With DD-PBE0, we obtain for the O-site N dopant in a-InGaZnO$_4$ (remark: a learned potential made the glass; not checked against measurements, and a related check on crystals missed) a standard deviation of the (+1/-1) charge transition level over sites of 0.23 eV and a SD over sites of the (+1/-1) CTL above the VBM of 0.24 eV.